DFT results

Ni(C2H4)Cl(ads) → NiCl(ads) + C2H4(ads) on Ni(111) was studied in rev-vdW-DF2, where its breaking Ni-C bond distance at the TS equals 2.69 Å, its TS imaginary mode frequency with a frozen slab (absolute value) equals 64 1/cm, its net Bader charge of the adsorbate at the transition state equals -0.48 e and its ΔE_ZPE‡ for the forward reaction equals -0.06 eV. the dissociation of adsorbed Ni(C2H4)Cl into adsorbed NiCl and C2H4 on the Al-terminated NiAl(100) surface was studied in rev-vdW-DF2, where its breaking Ni-C bond distance at the TS equals 3.69 Å, its TS imaginary mode frequency with a frozen slab (absolute value) equals 70 1/cm, its net Bader charge of the adsorbate at the transition state equals -3.46 e and its ΔE_ZPE‡ for the forward reaction equals -0.03 eV.